Computed values

[r2SCAN+SOC] NiAg5 (Cmmm), -0.75% biaxial strain in the (001) plane: N(E) within ~0.2 eV of EF = 0.366 states/eV per atom
[r²SCAN] TaRh2Al (I4/mmm): N(E) within ~0.2 eV of EF = 0.404 states/eV per atom, mean Fermi velocity ⟨vF⟩ = 3.731 10⁵ m/s, unscreened plasma energy averaged over polarisation directions = 3.492 eV, in-plane Drude plasma frequency = 2.826 eV, c-axis unscreened plasma energy = 4.540 eV, ⟨ρλ⟩ (orientational average) = 22.98 10⁻¹⁶ Ω m²
[HISS] CV2 (P-3m1), -2.4% uniaxial strain along [11-20]: N(E) within ~0.2 eV of EF = 0.185 states/eV per atom, energy difference ΔE with respect to the unstrained lattice = 1.454 meV per atom, stress along the uniaxial loading direction (positive for tension) = -8.147 GPa
[DFT-LDA] Ta4Si2CN (P-3m1): N(E) within ~0.2 eV of EF = 0.361 states/eV per atom
[r2SCAN-L] Sc3Zr (P4/mmm): N(E) within ~0.2 eV of EF = 1.580 states/eV per atom, mean Fermi velocity ⟨vF⟩ = 2.176 10⁵ m/s
[rSCAN] RhPt (R-3m): N(E) within ~0.2 eV of EF = 1.645 states/eV per atom, mean Fermi velocity ⟨vF⟩ = 4.316 10⁵ m/s
[HSE] TaRuNiCu (Pmmm), -2.4% biaxial strain in the (001) plane, other dimensions held: N(E) within ~0.2 eV of EF = 0.113 states/eV per atom, energy difference ΔE with respect to the unstrained lattice = 30.32 meV per atom, mean in-plane stress σ∥ (positive = tensile) = -16.32 GPa
[GGA-PBEsol] Ag2Al (P-62m): N(E) within ~0.2 eV of EF = 0.261 states/eV per atom
[r2SCAN+SOC] HfMg (P4/nmm), on the lattice of HfCd: N(E) within ~0.2 eV of EF = 0.556 states/eV per atom
[HSE] CaVNiAs2 (I-4m2), on the lattice of SrVNiAs2: N(E) within ~0.2 eV of EF = 0.184 states/eV per atom, spin polarization near the Fermi level = 19.84 %, maximum local spin moment = 1.895 μB
[rev-vdW-DF2] HfAl7 (Fm-3m), on the lattice of HfGa7: N(E) within ~0.2 eV of EF = 0.544 states/eV per atom
[GGA-PBEsol] ordered Ba2Mg0.5Cd0.5 (P4/mmm): N(E) within ~0.2 eV of EF = 1.093 states/eV per atom, VRH shear modulus G = 9.88 GPa, VRH Young's modulus = 24.05 GPa, elastic modulus C11 = 26.70 GPa, elastic modulus C12 = 8.66 GPa, elastic modulus C13 = 9.44 GPa
[rev-vdW-DF2] ScGe2BiSe5 (P3m1): N(E) within ~0.2 eV of EF = 0.257 states/eV per atom
[GGA-PBEsol] MgRuPdIn (F-43m): N(E) within ~0.2 eV of EF = 0.424 states/eV per atom, mean Fermi velocity ⟨vF⟩ = 5.491 10⁵ m/s
[GGA-PBEsol] AuLi4 (I4/mmm): N(E) within ~0.2 eV of EF = 0.365 states/eV per atom, elastic modulus C11 = 30.12 GPa, elastic modulus C12 = 34.65 GPa, elastic modulus C13 = 17.13 GPa, elastic modulus C33 = 32.46 GPa, elastic modulus C44 = 17.64 GPa
[HSE] Sc4AuIn3 (P4/mmm): N(E) within ~0.2 eV of EF = 0.501 states/eV per atom